Simulation summary

At the r2SCAN+rVV10 level, a surface N atom (bonded to H and Si, and to Si of the adsorbate; donating an H bond to N; level with the adsorbate-free surface's top heavy atom) beside the adsorbed product of the step N-H* + SiHCl3 → N-SiHCl2* + HCl on (0001)-oriented β-Si3N4 with surface concentrations of 6.0 × 10¹⁴ NH2/cm² and 6.0 × 10¹⁴ NH/cm² (at a coverage of 0.67/nm²) (remark: the product may have lower forms) shows an internuclear distance of the nitrogen-hydrogen bond of 1.03 Å, an internuclear distance of the nitrogen-silicon bond of 1.74 Å, a nitrogen–silicon bond distance to the adsorbate of 1.67 Å and a H···N distance of the donated hydrogen bond of 1.90 Å.
At the scalar-relativistic r2SCAN level, an isolated Ag⁰–Bi⁰ atom pair (lowest-energy electronic state found) shows a highest occupied molecular orbital (HOMO) energy at r = 1.5 Å of -5.18 eV, a highest occupied molecular orbital (HOMO) energy at r = 1.6 Å of -5.36 eV, a highest occupied molecular orbital (HOMO) energy at r = 1.8 Å of -5.29 eV, a highest occupied molecular orbital (HOMO) energy at r = 2 Å of -5.19 eV, a highest occupied molecular orbital (HOMO) energy at r = 2.2 Å of -5.15 eV and a highest occupied molecular orbital (HOMO) energy at r = 2.4 Å of -5.14 eV.
According to r2SCAN, an O atom (bonded to 2 In and 1 Zn at 1.87 to 2.11 Å) in amorphous In-Ga-Zn-O (In:Ga:Zn = 2:1:2) (defect-free, melt-quenched sample 1) (remark: such values missed their lab check; a learned potential made the glass) has a ¹⁷O quadrupole coupling C_Q (eQV_zz/h) of 4.66 MHz and a quadrupolar asymmetry parameter ηQ of 0.38.
At the HISS level, a regular Si-Si bond with added H and OH near the interface of nitrided SiO2 on Si(001) (1.2 Å into the Si from interface 1) (remark: one site in one model; shallow levels aren't counted; a lower structure may be missing) shows a q for all EF within the Si band gap of 0.00 e.
At the r2SCAN level, a Ga atom (neighbours O at 1.87, 1.93, 2.02, 2.03, 2.05 and 2.24 Å; nearest metal In at 2.83 Å) in amorphous In-Ga-Zn-O (In:Ga:Zn = 2:1:1) (defect-free, melt-quenched sample 1) (remark: not checked against measurements; a learned potential made the glass) shows an initial-state chemical shift of the Ga 1s binding energy from its mean in the defect-free film of -0.12 eV.
At the HSE06 on r2SCAN geometries level, an O atom (bonded to 4 In; to 5 In without the defect; 2.97 Å from the defect) at an O vacancy (charge +2; the missing O was bonded to 3 In; nearest metals In at 2.1 Å, In at 2.5 Å, In at 3.3 Å, In at 3.4 Å and In at 3.5 Å) in In2O3 in the amorphous state (remark: such values missed their lab check; a learned potential made the glass; includes a lasting rearrangement of the glass) shows a ¹⁷O quadrupole coupling C_Q (eQV_zz/h) of 2.27 MHz.
According to ωB97X-D3(BJ), gaseous GaMe2(CH2SiMe3)⁻ (doublet, anion of: dimethyl(trimethylsilylmethyl)gallium) (remark: the ion is at best metastable) has a Ga Hirshfeld charge of 0.06 e, a net Hirshfeld charge of each methyl (CH3) ligand of -0.33 e, a Hirshfeld charge on the trimethylsilylmethyl ligand of -0.41 e, a Hirshfeld spin density on Ga of 0.72, a Hirshfeld fragment spin population per methyl ligand of 0.09 and a Hirshfeld spin population on the trimethylsilylmethyl ligand of 0.10.
At the HSE06 on r2SCAN+rVV10 geometries level, an unsupported 8-cation-layer (011) slab cleaved from ferroelectric o-ZrO2 (Pca21) (polar axis along c, each face with 1 × (2 N substituted for 3 O) per 38 Å² surface cell) (remark: not checked against measurements; includes the effect of the field from its faces' net charge; it may have no barrier to the lower form; only metastable) shows a slab excess energy over the bulk crystal and isolated NH3 and H2O at 0 K, divided by the combined area of both faces of 3.200 J/m2 and a formation energy relative to bulk monoclinic P21/c and gas-phase NH3 and H2O at 0 K of 1007.4 meV per cation.
At the a collision-limit estimate on r2SCAN-D4//PBE0-D3(BJ) level, the gas-phase reaction ZnMe(tBu) → ZnMe + tBu (remark: not checked against measurements) shows an upper bound on log10(k∞/s⁻¹) at 200 °C of -5.3, an upper bound on log10(k∞/s⁻¹) at 300 °C of -1.0 and an upper bound on log10(k∞/s⁻¹) at 400 °C of 1.9.
At the PBEsol + Landauer transport level, the Σ33 (714)[11-2] symmetric tilt grain boundary in fcc Ir (remark: the same calculation in r2SCAN missed its lab check) shows a RA of 0.535 fΩ m², an average electron reflection coefficient of 52.4 % and a G/A (Landauer) of 0.9786 ×10¹⁵ S/m².
At the transition-state theory on HSE06-D3(BJ)//r2SCAN+rVV10 level, bis(cyclopentadienyl)dihydridomolybdenum adsorbed on a full inhibitor layer of bis(dimethylamino)dimethylsilane (bound by SiMe2(NMe2)2 + H* → SiC4H12N* + C2H7N; 2.1 per nm²), less one molecule per cell, on amorphous SiO2 surface with an OH density of 4.1 nm⁻² (supercell area 1.45 nm², p_gas = 10 Pa) (remark: not checked against measurements; one patch of a glass that a learned potential made; the reference layer relaxed to a lower form; the slab has a lower form; with estimated vibrations) shows a log10 θeq of the intact molecule at 250 °C, neglecting reactions of -5.5.
At the r2SCAN+rVV10 level, a free-standing (-111) film of 5 cation layers cut from monoclinic (P21/c) HfO2 (with 4 HF taken up on each face per 44 Å² cell) (remark: not checked against measurements) shows a surface energy γ (mean of both faces, relative to the crystal and free HF at 0 K) of -1.06 J/m2, a total energy referenced to the bulk monoclinic (P21/c) crystal and isolated HF molecules at T = 0 K of -287.9 meV per cation and a binding energy per adsorbed HF relative to the pristine film (negative for favorable binding) of -1.742 eV.
According to harmonic transition-state theory on rev-vdW-DF2, the reaction AlCpCl* → AlCl* + (Cp)* on Al-terminated γ-TiAl(110) (remark: this method missed its lab check on barriers; the saddle has no imaginary mode on a rigid slab) has a log₁₀ of the forward rate constant kf (s⁻¹) at 200 °C of 8.4, a log₁₀ of the forward rate constant kf (s⁻¹) at 300 °C of 9.1, a log₁₀ of the forward rate constant kf (s⁻¹) at 400 °C of 9.7 and a log10 of the reverse rate constant in s⁻¹ at 300 °C, per site at unit coverages of 10.6.
According to PBEsol + transition-state theory with r2SCAN vibrations, an Al monovacancy (VAl) in PtAl (space group P2_13, #198) (remark: the same calculation in r2SCAN missed its lab check on diffusion in compounds) has a log₁₀ of the defect's own diffusivity (cm²/s, not multiplied by defect concentration) at 300 °C of -11.2.
At the PBEsol level, a H interstitial defect neighboring Nb incorporated on the Mo sublattice (H_i–Nb_Mo) in 2H-moly disulfide (2H, expt. lattice constants, q = 0, Cs defect symmetry) (remark: the structure may be metastable in r2SCAN) shows a H–S bond length at the defect of 1.384 Å.
According to PBE0-D3(BJ)//ωB97X-D3(BJ), the gas-phase dissociative ionization e⁻ + GaCl2(NEtMe) → GaCl(NEtMe) + Cl⁺ + 2 e⁻ (remark: not checked against measurements) has a thermochemical threshold at 0 K of 17.25 eV.
At the rev-vdW-DF2 level, an adlayer of atomic N on Mo(111) (1.2 nm² cell) (remark: the surface itself rearranges) shows a φ (coverage 17.5 nm⁻²) of 6.54 eV, a Bader net charge per adsorbed species (mean) at 17.5/nm² of -1.15 e, a φ (coverage 19.1 nm⁻²) of 6.90 eV, a Bader net charge per adsorbed species (mean) at 19.1/nm² of -1.14 e, a φ (coverage 20.0 nm⁻²) of 6.84 eV and a Bader net charge per adsorbed species (mean) at 20.0/nm² of -1.13 e.
At the rev-vdW-DF2//r2SCAN+rVV10 level, MoOCl4 adsorbed on a full inhibitor layer of butanal (bound by butanal → C4H7O* + ½ H2; 4.0 per nm²) on bare tungsten(110) (slab cell with a surface area of 1.48 nm²) (remark: not checked against measurements; it binds more strongly between the inhibitors; the adsorbed precursor is ionized, so this holds only at about one per cell) shows a ΔE_ads for the molecularly adsorbed state (negative = stable) of -1.06 eV.
At the r2SCAN level, Rh incorporated on the Ni sublattice (RhNi) in nickel monoaluminide (space group Pm-3m, #221) (chemical potentials bounded by the elemental phases or spontaneous vacancy formation, competing compounds not considered) (remark: not checked against measurements) shows a heat of solution of bulk rhodium at the Ni-rich limit of -0.71 eV and a heat of solution of bulk rhodium at the Al-rich limit of -1.77 eV.
At the LC-ωPBE-D3(BJ)/SMD//B3LYP-D4 level, the aqueous cleavage of the Si-N bond of SiF3-NHSiH3 (a cluster model of silicon nitride) by NH2OH (by its O) (associative pathway, 3 additional explicit waters, etchant concentration 1 mol/L) (remark: this method missed its lab check; in ωB97M-V/SMD it lies below a neighboring minimum, so is no barrier from that side) shows a ΔG‡ of TS5 measured from the separated reactants (H-transfer step, 25 °C) of -25.1 kJ mol⁻¹.
According to transition-state theory on rev-vdW-DF2//r2SCAN+rVV10, MoO2Cl2 adsorbed on a full inhibitor layer of acetic acid (bound by AcOH + OH* → C2H3O2* + H2O; 3.4 per nm²), less one molecule per cell, on amorphous WO3 surface bearing 4.1 OH groups per square nanometer, a model of the native oxide on W metal (supercell area 1.46 nm², p_gas = 10 Pa) (remark: not checked against measurements; one patch of a glass that a learned potential made; with estimated vibrations) has a log10 θeq of the intact molecule at 400 °C, neglecting reactions of -8.8.
According to optB88-vdW on rev-vdW-DF2 geometries, an ordered monolayer of the alkyne C14H26 (Ge-H* + R-C≡CH → Ge-CH=CHR*, R = dodecyl) on (2×1)-reconstructed Ge(100) surface with each dimer atom capped by a single H (surface density 3.13 molecules per nm², 1 in each cell) (remark: this kind of calculation missed its lab check; such changes were mostly too negative) has a Φ_coated − Φ_uncoated (step in E_vac at zero band bending) of -0.78 eV.
At the ωB97X-D3(BJ) level, gaseous SiMeF⁺ (doublet, cation of: fluoro(methyl)silicon) shows a ZPE of 1.044 eV, a min. harmonic vib. freq. of 120 cm-1 and a largest harmonic wavenumber of 3191 cm-1.
At the r2SCAN level, a Zn atom (bonded to 4 O; 3.92 Å from the defect) at interstitial H (charge -1; as H on metal; nearest metals In at 1.8 Å, In at 2.0 Å, Ga at 2.1 Å, In at 2.6 Å and In at 3.5 Å) in amorphous In-Ga-Zn-O (In:Ga:Zn = 4:2:3) (remark: such values missed their lab check; a learned potential made the glass; usually not the lowest form at this charge) shows a QCC C_Q for Zn-67 of -17.7 MHz and a quadrupolar asymmetry parameter ηQ of 0.17.